[rev-vdW-DF2] PtZrSe3Te in Pm, +1.5% uniaxial strain along [001], other dimensions held: density of states within about 0.2 eV of the Fermi level = 0.227 states/eV per atom, energy relative to the unstrained cell = 1.597 meV/atom, uniaxial stress, positive in tension = 1.441 GPa
[PBEsol] Na₂Sn₃GeTe₆ in C2/m: volume = 29.0 Å³ per atom